1. Mn-Co-Ga compound MnCo2Ga8 (space group #65), (110)-oriented surface, film 19.2 angstroms in thickness: PBEsol magnetic moment per atom 0.2 μB per atom
2. calcium iron nickel arsenide (CaFeNiAs2) (space group #119), (100)-oriented surface, film 4.0 angstroms in thickness: PBEsol+SOC (remark: not the ground state) magnetic moment per atom 0.4 μB per atom
3. Y-Co-Ni compound Y3Co2Ni (space group #123), (110)-oriented surface, film 7.0 angstroms in thickness: r2SCAN magnetic moment per atom 0.2 μB per atom
4. V-Ru-Co-Ga compound VRuCoGa (space group #99), (110)-oriented surface, film 6.3 angstroms in thickness: MVS magnetic moment per atom 0.1 μB per atom
5. TmFe2Si2 (space group I4/mmm), (100) surface, 3.9 Å film: r2SCAN magnetic moment per atom 1.2 μB per atom
6. Li3CoO (space group R-3m): r2SCAN-L magnetic moment per atom 0.4 μB per atom
7. LaCoO3 (space group Pnma), (100) surface, 8.0 Å film: r2SCAN magnetic moment per atom 0.5 μB per atom
8. MnAl, (100) film, about 8 Å thick (on the ordered crystal's own axes), with Ga for the outermost Al: HSE06 magnetic moment per atom 1.8 μB per atom
9. Ti4RuCoCu2 (space group P4mm): r2SCAN magnetic moment per atom 0.2 μB per atom
10. FePtCu (space group Imm2): HISS magnetic moment per atom 1.2 μB per atom
11. strontium manganese antimonide (SrMnSb2) (space group #129), (101)-oriented surface, film 8.1 angstroms in thickness: HSE06 (remark: not the ground state) magnetic moment per atom 0.9 μB per atom
12. manganese palladium oxide (MnPd2O6) (space group #162), freestanding sheet, 1 ML: r2SCAN magnetic moment per atom 0.3 μB per atom